1. LaYO3 (C2/m), (001)-oriented surface, t_film = 17.2 Å: vdW-DF-C09 (remark: doubtful: it includes the strain energy of another functional's geometry) surface energy 1.07 J/m²
2. B11 TiCu, (100)-oriented surface, t_film = 4.7 Å: DFT (PBE) surface energy 2.00 J/m²
3. TiNbSi2 (Immm), (100) surface, 3.6 Å film: DFT (PBE) surface energy 1.95 J/m²
4. AgBiS2 (R-3m), (11-20)-oriented surface, t_film = 4.0 Å: MACE-MPA-0+D3(BJ) (machine-learned potential) surface energy 0.52 J/m²
5. NiHI (P63/mmc), (11-20)-oriented surface, t_film = 4.4 Å: vdW-DF surface energy 0.19 J/m²
6. TiMo (Cmmm), (010) surface, 18.4 Å film: DFT (PBEsol) (remark: doubtful: it includes the strain energy of another functional's geometry) surface energy 2.41 J/m²
7. c-BN, (110)-oriented surface, t_film = 7.7 Å: non-SCC DFTB+LJ (tight binding) surface energy 1.74 J/m²
8. huebnerite MnWO4, (001)-oriented surface, t_film = 5.0 Å: DFT (PBEsol) surface energy 0.86 J/m²
9. PtNiGeSi (P4mm), (110) surface, 4.8 Å film: PET-OMat-S (machine-learned potential) surface energy 0.66 J/m²
10. ScGaN2 (P3m1), (11-20) surface, 8.4 Å film: LAK (remark: doubtful: it includes the strain energy of another functional's geometry) surface energy 1.48 J/m²
11. chalcopyrite CdSnAs2 (I-42d), (110) surface, 8.7 Å film: PET-MAD-S 1.6+D3(BJ) (machine-learned potential) surface energy 0.69 J/m²
12. TiTaWMo (Cmm2), (010)-oriented surface, t_film = 6.8 Å: DFT (PBE) (remark: doubtful: it includes the strain energy of another functional's geometry) surface energy 2.62 J/m²
13. MgScGaO4 (R3m), (11-20)-oriented surface, t_film = 6.6 Å: DFT (PBE) (remark: doubtful: it includes the strain energy of another functional's geometry) surface energy 1.10 J/m²
14. ordered Cd0.5Hg0.5Te (R3m), (11-20)-oriented surface, t_film = 4.7 Å: DFT (PBE) surface energy 0.12 J/m²
15. InScS3 (P63/mmc), (10-10)-oriented surface, t_film = 14.4 Å: PET-OMat-S (machine-learned potential) surface energy 0.41 J/m²
16. Ba2Ni5Ge4 (C2/m), (100)-oriented surface, t_film = 10.8 Å: DFT (PBEsol) surface energy 1.08 J/m²
17. CsKS (F-43m), (110)-oriented surface, t_film = 13.7 Å: RPBE surface energy 0.20 J/m²
18. NaCl-type ScC, (001)-oriented surface, t_film = 13.9 Å: rVV10 surface energy 1.55 J/m²
19. Hf2N2Se (P-3m1), (10-11)-oriented surface, t_film = 5.6 Å: r2SCAN meta-GGA surface energy 2.14 J/m²
20. Ru (Fm-3m), (110)-oriented surface, t_film = 9.3 Å: DFT (PBEsol) surface energy 3.32 J/m²
21. layered perovskite Sr2VO4, (001)-oriented surface, t_film = 6.3 Å: SevenNet-0 (machine-learned potential) surface energy 0.60 J/m²
22. face-centered cubic Pt, (001)-oriented surface, t_film = 9.9 Å: EAM (force field) surface energy 2.18 J/m² [experiment: Pt (Fm-3m): mean surface energy 2.28 J/m² (solid at melting point)]
23. ordered SrSe0.5S0.5 (P4/mmm), (110)-oriented surface, t_film = 6.2 Å: r2SCAN meta-GGA surface energy 0.42 J/m²
24. ZrGeO4 (Cmmm), (010)-oriented surface, t_film = 16.9 Å: DFT (PBEsol) (remark: doubtful: it includes the strain energy of another functional's geometry) surface energy 1.16 J/m²